{"compound": "AuAl", "space_group": "P2_1/m, #11", "system": "0.2 at.% excess Au, monoclinic angle β = 92°", "method": "RPBE + transition-state theory with r2SCAN vibrations", "remark": "the same calculation in r2SCAN missed its lab check on diffusion in compounds; a lower path may exist", "Arrhenius activation energy at 300 °C of the net-transport (not tracer) diffusivity of whole formula units (across (001)) [eV]": 0.87, "log10 of the net-transport (not tracer) diffusivity of whole formula units in cm²/s at 100 °C (across (001))": -17.3, "log10 of the net-transport (not tracer) diffusivity of whole formula units in cm²/s at 300 °C (across (001))": -12.9, "log10 of the net-transport (not tracer) diffusivity of whole formula units in cm²/s at 400 °C (across (001))": -11.8}
{"compound": "Ni2Al3", "space_group": "P-3m1", "system": "0.2 at.% excess Ni", "method": "RPBE + transition-state theory with r2SCAN vibrations", "remark": "the same calculation in r2SCAN missed its lab check on diffusion in compounds; leaves out a mechanism that could be faster; a lower path may exist", "diffusion activation energy Q in the c direction at 300 °C for net transport of entire formula units (not tracer diffusion) [eV]": 3.38, "lg(D∥c/(cm²/s)) for net, non-tracer transport of complete formula units, T = 100 °C": -46.4, "lg(D∥c/(cm²/s)) for net, non-tracer transport of complete formula units, T = 300 °C": -29.7, "lg(D∥c/(cm²/s)) for net, non-tracer transport of complete formula units, T = 400 °C": -25.4}
{"compound": "rhodium aluminide (RhAl)", "space_group": "Pm-3m, #221", "system": "off-stoichiometric, +0.2 at.% Rh", "method": "RPBE + transition-state theory with r2SCAN vibrations", "remark": "the same calculation in r2SCAN missed its lab check on diffusion in compounds; a lower path may exist", "diffusion activation energy Q at 300 °C for net transport of entire formula units (not tracer diffusion) [eV]": 2.78, "log10 of the mass-transport (not tracer) diffusion coefficient of whole formula units in cm²/s at 100 °C": -40.1, "log10 of the mass-transport (not tracer) diffusion coefficient of whole formula units in cm²/s at 300 °C": -27.0, "log10 of the mass-transport (not tracer) diffusion coefficient of whole formula units in cm²/s at 400 °C": -23.3}
{"compound": "HfSi", "space_group": "Pnma", "system": "0.2 at.% excess Si", "method": "PBEsol + transition-state theory with r2SCAN vibrations", "remark": "the same calculation in r2SCAN missed its lab check on diffusion in compounds; a lower path may exist", "Arrhenius activation energy of the b-axis mass-transport diffusion coefficient of complete formula units (not a tracer coefficient) at 300 °C [eV]": 4.50, "log10[Df.u. (cm² s⁻¹)] for net mass transport, not tracer diffusion, at 100 °C, ∥ b": -60.9, "log10[Df.u. (cm² s⁻¹)] for net mass transport, not tracer diffusion, at 300 °C, ∥ b": -40.6, "log10[Df.u. (cm² s⁻¹)] for net mass transport, not tracer diffusion, at 400 °C, ∥ b": -34.6}
{"compound": "Mo5Si3", "space_group": "I4/mcm", "system": "0.2 at.% excess Si", "method": "RPBE + transition-state theory with r2SCAN vibrations", "remark": "the same calculation in r2SCAN missed its lab check on diffusion in compounds; a lower path may exist", "diffusion activation energy Q in the c direction at 300 °C for net transport of entire formula units (not tracer diffusion) [eV]": 3.16, "lg(D∥c/(cm²/s)) for net, non-tracer transport of complete formula units, T = 100 °C": -41.2, "lg(D∥c/(cm²/s)) for net, non-tracer transport of complete formula units, T = 300 °C": -26.3, "lg(D∥c/(cm²/s)) for net, non-tracer transport of complete formula units, T = 400 °C": -22.2}
{"compound": "titanium monosilicide (TiSi)", "space_group": "Pnma, #62", "system": "no deviation from stoichiometry", "method": "PBEsol + transition-state theory with r2SCAN vibrations", "remark": "the same calculation in r2SCAN missed its lab check on diffusion in compounds; leaves out a mechanism that could be faster; a lower path may exist", "Arrhenius activation energy of the b-axis mass-transport diffusion coefficient of complete formula units (not a tracer coefficient) at 300 °C [eV]": 5.21, "log10[Df.u. (cm² s⁻¹)] for net mass transport, not tracer diffusion, at 100 °C, ∥ b": -70.1, "log10[Df.u. (cm² s⁻¹)] for net mass transport, not tracer diffusion, at 300 °C, ∥ b": -45.5, "log10[Df.u. (cm² s⁻¹)] for net mass transport, not tracer diffusion, at 400 °C, ∥ b": -38.7}
{"compound": "trimolybdenum silicide (Mo3Si)", "space_group": "Pm-3n, #223", "system": "off-stoichiometric, +0.2 at.% Mo", "method": "RPBE + transition-state theory with r2SCAN vibrations", "remark": "the same calculation in r2SCAN missed its lab check on diffusion in compounds; a lower path may exist", "diffusion activation energy Q at 300 °C for net transport of entire formula units (not tracer diffusion) [eV]": 5.12, "log10 of the mass-transport (not tracer) diffusion coefficient of whole formula units in cm²/s at 100 °C": -71.5, "log10 of the mass-transport (not tracer) diffusion coefficient of whole formula units in cm²/s at 300 °C": -47.4, "log10 of the mass-transport (not tracer) diffusion coefficient of whole formula units in cm²/s at 400 °C": -40.7}
{"compound": "lanthanum disilicide (LaSi2)", "space_group": "I4_1/amd, #141", "system": "no deviation from stoichiometry", "method": "r2SCAN + transition-state theory with r2SCAN vibrations", "remark": "this method missed its lab check on diffusion in compounds; leaves out a mechanism that could be faster; a lower path may exist", "activation energy for net-transport (non-tracer) diffusion of whole formula units in the basal plane at 300 °C [eV]": 3.35, "lg(D⊥c/(cm²/s)) for net, non-tracer transport of complete formula units, T = 100 °C": -45.9, "lg(D⊥c/(cm²/s)) for net, non-tracer transport of complete formula units, T = 300 °C": -30.1, "lg(D⊥c/(cm²/s)) for net, non-tracer transport of complete formula units, T = 400 °C": -25.8, "D0 for net transport of whole formula units (not tracer), ⟂ c [cm²/s]": 0.2, "basal-plane activation volume for net diffusive transport of whole formula units (not tracer diffusion) [atomic volumes]": 1.87}
{"compound": "TiSi2", "space_group": "Fddd", "system": "0.2 at.% excess Ti, with a the shortest axis and c the longest", "method": "RPBE + transition-state theory with r2SCAN vibrations", "remark": "the same calculation in r2SCAN missed its lab check on diffusion in compounds; leaves out a mechanism that could be faster; a lower path may exist", "Arrhenius activation energy of the b-axis mass-transport diffusion coefficient of complete formula units (not a tracer coefficient) at 300 °C [eV]": 3.24, "log10[Df.u. (cm² s⁻¹)] for net mass transport, not tracer diffusion, at 100 °C, ∥ b": -44.3, "log10[Df.u. (cm² s⁻¹)] for net mass transport, not tracer diffusion, at 300 °C, ∥ b": -29.1, "log10[Df.u. (cm² s⁻¹)] for net mass transport, not tracer diffusion, at 400 °C, ∥ b": -24.9}
{"compound": "Ni5Al3", "space_group": "Cmmm, #65", "system": "Al-rich by 0.2 at.%, lattice parameter a smaller than b", "method": "RPBE + transition-state theory with r2SCAN vibrations", "remark": "the same calculation in r2SCAN missed its lab check on diffusion in compounds; a lower path may exist", "Ea(Df.u., ∥ a, 300 °C) for net transport of whole formula units, non-tracer [eV]": 2.71, "base-10 logarithm of the formula-unit diffusion coefficient for net, non-tracer transport parallel to a, in cm²/s, at 100 °C": -39.4, "base-10 logarithm of the formula-unit diffusion coefficient for net, non-tracer transport parallel to a, in cm²/s, at 300 °C": -26.6, "base-10 logarithm of the formula-unit diffusion coefficient for net, non-tracer transport parallel to a, in cm²/s, at 400 °C": -23.1}
{"compound": "Al4Ca", "space_group": "I4/mmm, #139", "system": "no deviation from stoichiometry", "method": "PBEsol + transition-state theory with r2SCAN vibrations", "remark": "the same calculation in r2SCAN missed its lab check on diffusion in compounds; a lower path may exist", "diffusion activation energy Q in the c direction at 300 °C for net transport of entire formula units (not tracer diffusion) [eV]": 4.32, "lg(D∥c/(cm²/s)) for net, non-tracer transport of complete formula units, T = 100 °C": -53.8, "lg(D∥c/(cm²/s)) for net, non-tracer transport of complete formula units, T = 300 °C": -33.4, "lg(D∥c/(cm²/s)) for net, non-tracer transport of complete formula units, T = 400 °C": -27.8}
{"compound": "calcium monosilicide (CaSi)", "space_group": "Cmcm, #63", "system": "off-stoichiometric, +0.2 at.% Si", "method": "PBEsol + transition-state theory with r2SCAN vibrations", "remark": "the same calculation in r2SCAN missed its lab check on diffusion in compounds; a lower path may exist", "Arrhenius activation energy of the b-axis mass-transport diffusion coefficient of complete formula units (not a tracer coefficient) at 300 °C [eV]": 1.78, "log10[Df.u. (cm² s⁻¹)] for net mass transport, not tracer diffusion, at 100 °C, ∥ b": -26.1, "log10[Df.u. (cm² s⁻¹)] for net mass transport, not tracer diffusion, at 300 °C, ∥ b": -17.6, "log10[Df.u. (cm² s⁻¹)] for net mass transport, not tracer diffusion, at 400 °C, ∥ b": -15.3}